Calculated properties

crystal; symmetry; system; theory; result
h-BN; -; +4.5% shear deformation between [0001] and [1-100]; r2SCAN+rVV10; lowest optical phonon at the zone centre (negative if imaginary) 49.95 cm⁻¹
W3Mo3Pt2; P-4m2, No. 115; -; EAM (force field); lowest optical phonon at the zone centre (negative if imaginary) 63.63 cm⁻¹
Mo2SSeTe2; Pm, No. 6; -; r2SCAN+rVV10; lowest optical phonon at the zone centre (negative if imaginary) 106.5 cm⁻¹
MgMoN2; P63/mmc; -; DFT-r2SCAN; "lowest optical phonon at the zone centre (negative if imaginary) 124.6 cm⁻¹; mean lattice thermal conductivity at 300 K 53.45 W/(m K); lattice thermal conductivity across the c axis at 300 K 65.15 W/(m K); lattice thermal conductivity along the c axis at 300 K 30.05 W/(m K); mean lattice thermal conductivity at 300 K with a single isotope of each element 65.06 W/(m K)"
Rb2Sc2F4Br3Cl; I4mm, No. 107; (001) in-plane biaxial strain of -4.5%, no out-of-plane cell relaxation; DFT-PBEsol; "lowest optical phonon at the zone centre (negative if imaginary) -126.6 cm⁻¹; mean electronic relative permittivity 3.117; long-wavelength refractive index (mean over directions) 1.766; birefringence (extraordinary less ordinary index) 0.186"
TiMo2V; F-43m; -; MACE-MPA-0 (machine-learned potential); lowest optical phonon at the zone centre (negative if imaginary) 195.1 cm⁻¹
BaAg2Si2; I4/mmm, No. 139; (110) in-plane biaxial strain of +2%; DFT-HSE06; lowest optical phonon at the zone centre (negative if imaginary) 65.37 cm⁻¹
BeCd4Se5; I-4, No. 82; -; PET-OMat-S+D3(BJ) (machine-learned potential); "lowest optical phonon at the zone centre (negative if imaginary) 49.31 cm⁻¹; mean lattice thermal conductivity at 300 K 3.836 W/(m K); lattice thermal conductivity across the c axis at 300 K 3.891 W/(m K); lattice thermal conductivity along the c axis at 300 K 3.724 W/(m K); mean lattice thermal conductivity at 300 K with a single isotope of each element 3.901 W/(m K)"
Au3Ag2; C2/m, No. 12; (001) in-plane biaxial strain of +2.4%; DFT-PBEsol; lowest optical phonon at the zone centre (negative if imaginary) 67.52 cm⁻¹
Pt5Cd; P4/mmm; -; MACE-MPA-0 (machine-learned potential); lowest optical phonon at the zone centre (negative if imaginary) 48.60 cm⁻¹
Hg2STe; P-4m2, No. 115; (001) in-plane biaxial strain of +2%; DFT-PBEsol; lowest optical phonon at the zone centre (negative if imaginary) 20.08 cm⁻¹
Sc4Nb3Se; Cmmm, No. 65; -; DFT-r2SCAN; lowest optical phonon at the zone centre (negative if imaginary) -71.25 cm⁻¹
SrInAlGe2; P3m1, No. 156; -; DFT-HSE06; lowest optical phonon at the zone centre (negative if imaginary) 60.09 cm⁻¹
MgCd2BiClI2; Pm; -; DFT-PBEsol; lowest optical phonon at the zone centre (negative if imaginary) 12.64 cm⁻¹
Ga7AlS8; P3m1, No. 156; +0.5% axial strain in the [11-20] direction; PET-MAD-S 1.6+D3(BJ) (machine-learned potential); lowest optical phonon at the zone centre (negative if imaginary) 15.05 cm⁻¹
YGaCO; R-3m, No. 166; -; HSE12; lowest optical phonon at the zone centre (negative if imaginary) 95.68 cm⁻¹